Calculated properties

compound	system	functional	remark	result
amorphous SiO₂ with a methylated surface, used as a model of SiOCH, having 2.8 Si-CH₃ and 1.4 OH per square nanometer	reaction O-H* + Co(iPr-amd)2 → O-Co(iPr-amd)* + HiPr-amd (Co(iPr-amd)2 = bis(N,N'-diisopropylacetamidinato)cobalt), cell footprint 1.45 nm², gas pressure set to 10 Pa	transition-state theory on rev-vdW-DF2//r2SCAN+rVV10	this method missed its lab check on sticking probabilities; one patch of a glass that a learned potential made; the slab may have a lower form	Arrhenius activation energy at 250 °C, relative to the adsorbed state 0.26 eV; log10 of the first-order rate constant for reaction of the adsorbed species, in s⁻¹, at 250 °C 9.2; base-10 logarithm of the reverse rate coefficient in s⁻¹ at 250 °C 7.4; log10 of the reaction probability at 250 °C -1.9
4H-SiC(0001), with one H on each top Si atom	reaction Si-H* + MoCl5 → Si-Cl* + MoHCl4, 0.98 nm² cell, gas at 10 Pa	transition-state theory on HSE06-D3(BJ)//r2SCAN+rVV10	r2SCAN+rVV10 missed its lab check on sticking probabilities; on the hexagonally stacked one of this polytype's two terraces	Arrhenius activation energy at 250 °C, relative to the adsorbed state 1.22 eV; log10 of the first-order rate constant for reaction of the adsorbed species, in s⁻¹, at 250 °C 0.0; base-10 logarithm of the reverse rate coefficient in s⁻¹ at 250 °C -5.2; log10 of the reaction probability at 250 °C -12.1
bare Cu(111) surface	reaction Ru(EtCp)2 → Ru(EtCp)* + EtCp* (Ru(EtCp)2 = bis(ethylcyclopentadienyl)ruthenium) at a full inhibitor layer of 1,3-diisopropylimidazol-2-ylidene (bound by IiPr → IiPr*; 1.3 per nm²), less one molecule per cell,, cell footprint 1.48 nm², gas pressure set to 10 Pa	transition-state theory on optB88-vdW//r2SCAN+rVV10	not checked against measurements; with estimated vibrations	Arrhenius activation energy at 250 °C, relative to the adsorbed state 2.13 eV; log10 of the first-order rate constant for reaction of the adsorbed species, in s⁻¹, at 250 °C -6.7; base-10 logarithm of the reverse rate coefficient in s⁻¹ at 250 °C -0.7; log10 of the reaction probability at 250 °C -13.0
amorphous HfO2 with 6.7 OH per nm²	reaction Hf(NMe2)4 → HfC8H24N4(H)* (in which the surface's O-H bond parts, with what it took from the surface in brackets; Hf(NMe2)4 = tetrakis(dimethylamido)hafnium) at a full inhibitor layer of p-toluidine (bound by toluidine + OH* → C7H8N* + H2O; 4.2 per nm²), 1.19 nm² cell, gas at 10 Pa	transition-state theory on ωB97M-V//r2SCAN+rVV10	not checked against measurements; a higher saddle may lie on the way; one patch of a glass that a learned potential made; with estimated vibrations	Arrhenius activation energy at 250 °C, relative to the adsorbed state 3.21 eV; log10 of the first-order rate constant for reaction of the adsorbed species, in s⁻¹, at 250 °C -21.1; log10 of the one-way (forward) rate per site in s⁻¹ at 250 °C, with no reverse reaction -29.7
model native oxide of copper, Cu₂O(100) with 5.6 bridging OH per nm², holding the surface product of O-H* + MoOCl₄ → O-MoOCl₃* + HCl	reaction MoOCl3* + H2 → MoHOCl2* + HCl, cell footprint 1.43 nm², gas pressure set to 10 Pa	transition-state theory on HSE06-D3(BJ)//r2SCAN+rVV10	not checked against measurements; its electronic state is in doubt; the precursor's own reaction is doubtful	Arrhenius activation energy at 250 °C, relative to the adsorbed state 0.91 eV; log10 of the first-order rate constant for reaction of the adsorbed species, in s⁻¹, at 250 °C 0.9; base-10 logarithm of the reverse rate coefficient in s⁻¹ at 250 °C 11.4; E_a for desorption of the gaseous product (Arrhenius, 250 °C) 0.37 eV; log10 of the first-order rate constant for desorption of the gaseous product in s⁻¹ at 250 °C 11.2; log10 of the reaction probability at 250 °C -11.5
TiN (100), bare	reaction Co(CO)3(NO) → O* + C3CoNO3*, cell footprint 1.16 nm², gas pressure set to 10 Pa	transition-state theory on rev-vdW-DF2//r2SCAN+rVV10	this method missed its lab check on sticking probabilities; its electronic state is in doubt; other bonds change too; the adsorbed molecule has a nearly broken bond	Arrhenius activation energy at 250 °C, relative to the adsorbed state 0.66 eV; log10 of the first-order rate constant for reaction of the adsorbed species, in s⁻¹, at 250 °C 7.6
Mo native oxide, modeled as a-MoO₃ with 4.1 OH/nm²	reaction O-H* + MoO2Cl2 → O-MoO2Cl* + HCl at a full inhibitor layer of bis(dimethylamino)dimethylsilane (bound by SiMe2(NMe2)2 + H* → SiC4H12N* + C2H7N; 2.0 per nm²), less one molecule per cell,, cell footprint 1.46 nm², gas pressure set to 10 Pa	transition-state theory on r2SCAN+rVV10	not checked against measurements; one patch of a glass that a learned potential made; with estimated vibrations	Arrhenius activation energy at 400 °C, relative to the adsorbed state 0.35 eV; log10 of the pre-exponential factor for the reaction from the adsorbed state in s⁻¹ at 400 °C 12.0; log10 of the first-order rate constant for reaction of the adsorbed species, in s⁻¹, at 400 °C 9.4; base-10 logarithm of the reverse rate coefficient in s⁻¹ at 400 °C 10.1; log10 of the reaction probability at 400 °C -2.4
wurtzite-type CoO(0001) surface with a bridging OH coverage of 5.7 nm⁻² (model of the native oxide of Co)	reaction O-H* + Ru(tmm)(CO)3 → O-Ru(CO)3(tmm·H)* (Ru(tmm)(CO)3 = tricarbonyl(trimethylenemethane)ruthenium) at a full inhibitor layer of butanethiol (bound by BuSH + OH* → C4H9S* + H2O; 5.7 per nm²), less one molecule per cell,, cell footprint 1.40 nm², gas pressure set to 10 Pa	transition-state theory on optB88-vdW//r2SCAN+rVV10	not checked against measurements; a higher saddle may lie on the way; from a constrained structure, not a true saddle; this method nearly closes the oxide's gap; with estimated vibrations	Arrhenius activation energy at 250 °C, relative to the adsorbed state 3.16 eV; log10 of the first-order rate constant for reaction of the adsorbed species, in s⁻¹, at 250 °C -17.5; log10 of the reaction probability at 250 °C -29.9
bare W(110) surface	reaction MoCl5 → MoCl4* + Cl* at a full inhibitor layer of butanal (bound by butanal → C4H7O* + ½ H2; 4.0 per nm²), less one molecule per cell,, cell footprint 1.48 nm², gas pressure set to 10 Pa	transition-state theory on r2SCAN+rVV10	not checked against measurements; other bonds change too; the inhibitors move aside, over an unknown barrier; with estimated vibrations	Arrhenius activation energy at 400 °C, relative to the adsorbed state 0.84 eV; log10 of the pre-exponential factor for the reaction from the adsorbed state in s⁻¹ at 400 °C 13.2; log10 of the first-order rate constant for reaction of the adsorbed species, in s⁻¹, at 400 °C 6.9; base-10 logarithm of the reverse rate coefficient in s⁻¹ at 400 °C 12.4; log10 of the one-way (forward) rate per site in s⁻¹ at 400 °C, with no reverse reaction 4.1
Ru(0001)-(2×2)-O (0.25 ML, hcp sites)	reaction MoCl5 → MoCl4* + Cl* at a full inhibitor layer of (dimethylamino)trimethylsilane (bound by SiMe3(NMe2) → SiC3H9* + C2H6N*; 1.1 per nm²), cell footprint 1.76 nm², gas pressure set to 10 Pa	transition-state theory on optB88-vdW//r2SCAN+rVV10	not checked against measurements; the inhibitors move aside, over an unknown barrier; with estimated vibrations	Arrhenius activation energy at 400 °C, relative to the adsorbed state 0.46 eV; log10 of the first-order rate constant for reaction of the adsorbed species, in s⁻¹, at 400 °C 9.7; base-10 logarithm of the reverse rate coefficient in s⁻¹ at 400 °C 6.9; log10 of the one-way (forward) rate per site in s⁻¹ at 400 °C, with no reverse reaction 4.1
Si₀.₅Ge₀.₅(100)-2×1 surface with one hydrogen atom bonded to each end of every dimer	reaction Si-H* + PH2(tBu) → Si-PH(tBu)* + H2 (PH2(tBu) = (tert-butyl)phosphine), cell footprint 1.22 nm², gas pressure set to 10 Pa	transition-state theory on rev-vdW-DF2//r2SCAN+rVV10	this method missed its lab check on sticking probabilities; one random arrangement of the alloy; with estimated vibrations	Arrhenius activation energy at 250 °C, relative to the adsorbed state 1.67 eV; log10 of the first-order rate constant for reaction of the adsorbed species, in s⁻¹, at 250 °C -4.1; base-10 logarithm of the reverse rate coefficient in s⁻¹ at 250 °C -1.0; log10 of the reaction probability at 250 °C -18.0
bare Co(0001)	reaction Hf(NEtMe)4 → C12H31HfN4* + H* (by C-H scission; Hf(NEtMe)4 = tetrakis(ethylmethylamido)hafnium), 1.47 nm² cell, gas at 10 Pa	transition-state theory on rev-vdW-DF2//r2SCAN+rVV10	this method missed its lab check on sticking probabilities; with estimated vibrations	Arrhenius activation energy at 250 °C, relative to the adsorbed state 0.39 eV; log10 of the first-order rate constant for reaction of the adsorbed species, in s⁻¹, at 250 °C 11.2; base-10 logarithm of the reverse rate coefficient in s⁻¹ at 250 °C 6.1; log10 of the reaction probability at 250 °C 0.0